Formula  Case  Method  Remark  Penetration barrier through the adlayer, relative to the gas-phase molecule [eV]
TiI₄ adsorbed on the CH₃CH(CH₂)CH₃-precovered Al-terminated Al₃Ti(110) surface (3.6 CH₃CH(CH₂)CH₃/nm²)  lateral cell area: 1.4 nm²  RPBE//rev-vdW-DF2  a rough estimate, and no saddle; the path's top lies elsewhere  4.03
H₂ adsorbed on Rh(211) with an H precoverage of 15.0 nm⁻²  lateral cell area: 1.07 nm²  optB88-vdW//rev-vdW-DF2  a rough estimate, and no saddle  0.17